DFT results

bilayer of HfSSe (Se-Hf-S from the bottom) on HfSSe (S-Hf-Se from the bottom) sliding from AbC AcB to AbC BaC stacking, sites lettered from the bottom, anions in capitals | LDA (remark: not checked against measurements) | C11 (2D, monolayer) 80.6 N/m | C12 (2D, monolayer) 15.5 N/m
sliding vdW homobilayer of GaS (0° twist, initial stacking AbbA BccB, final stacking AbbA CaaC), at -4% biaxial strain, sites lettered from the bottom, anions in capitals | r2SCAN+rVV10 (remark: not checked against measurements) | C11 (2D, monolayer) 127.3 N/m | C12 (2D, monolayer) 35.8 N/m